DFT results

| Compound | Space group | Case | Functional | Remark | Result |
|---|---|---|---|---|---|
| rutile TiO$_2$ | - | substitutional Rh on the Ti site (RhTi), charge +1, spin 1, about Cs symmetry, nucleus: Ti with 6 O at 1.92 to 2.04 Å, 2.99 Å from the atom with the most spin, mean of 2 alike | DD-PBE0 on HSE06 geometries | hardly checked against measurements for such a metal | isotropic ⁴⁷Ti hyperfine coupling a 0.52 MHz; axial ⁴⁷Ti hyperfine coupling b (A∥ = a + 2b) -0.14 MHz |
| tetragonal SrTiO$_3$ | - | substitutional Ni on the Ti site (NiTi), charge -1, spin 1/2, about C1 symmetry, nucleus: Ti with 6 O at 1.84 to 2.04 Å, 3.88 Å from the atom with the most spin, mean of 2 alike | DD-PBE0 on HSE06 geometries | hardly checked against measurements for such a metal; some of the distortion may be the host's own | isotropic ⁴⁷Ti hyperfine coupling a -7.45 MHz; axial ⁴⁷Ti hyperfine coupling b (A∥ = a + 2b) -1.05 MHz |
| monoclinic ZrO2 | P21/c | Hf on Zr's site next to Ti on Zr's site, charge -1, spin 1/2, about C1 symmetry, nucleus: Ti with 7 O at 2.03 to 2.34 Å, part of the defect and with the most spin | DD-PBE0 on HSE06 geometries | transition-metal guests' couplings missed their lab check; much of the isotropic part may be the PAW potential's error; the orbital term is left out, and may be large | isotropic ⁴⁷Ti hyperfine coupling a 41.9 MHz |